Computed values

compound; system; method; remark; log10 of the uptake rate on TiN(100) over that on SiO₂ at 150 °C; log10 of the uptake rate on TiN(100) over that on SiO₂ at 250 °C; log10 of the uptake rate on TiN(100) over that on SiO₂ at 350 °C
bare TiN(100) vs. a-SiO₂, σ(OH) = 4.1 nm⁻²; "initial uptake of dicarbonyl(methylcyclopentadienyl)(nitrosyl)molybdenum after the inhibitor butanethiol (100 Pa; a full layer wherever it stays), precursor partial pressure 10 Pa"; transition-state theory on rev-vdW-DF2//r²SCAN+rVV10 (no better than guessing on published processes); "this method missed its lab check on sticking probabilities; first steps on ideal surfaces, not a film's selectivity; one patch of a glass that a learned potential made; the slab has a lower form; this approach missed its lab check on selectivity; uptake on TiN(100) may be too low"; -43.5; -35.7; -30.3